Computed values

1. SrPd2Ge2 (I4/mmm): r²SCAN+rVV10 bulk modulus B 90 GPa
2. CaAg2Ge2 (I4/mmm): r2SCAN bulk modulus B 74 GPa
3. Cr3SeI4Cl3 (P3m1): r²SCAN+rVV10 bulk modulus B 20 GPa
4. Ba2GeTe2Se2 (P21/m): r²SCAN+rVV10 bulk modulus B 30 GPa
5. LiBeSb (P63mc): r2SCAN bulk modulus B 58 GPa
6. LiAgO (I4/mmm): r2SCAN bulk modulus B 73 GPa
7. NaInS2 (R-3m): r2SCAN bulk modulus B 53 GPa
8. TiPo (P63/mmc): r2SCAN bulk modulus B 51 GPa